DFT (PBE) run on Rb2KScH6 (Fm-3m) finished: computed Eg (direct) = 2.959 eV